First-principles data

Formula & Symmetry & Theory & Result \\
\hline
MnCo & Pm-3m, #221 & r²SCAN & maximum on-site magnetic moment 3.46 μ_B; μ$_{0M}$ 2.55 T \\
KNbS$_{2}$ & P6$_{3}$/mmc, #194 & r²SCAN & calculated energy gap 0.98 eV \\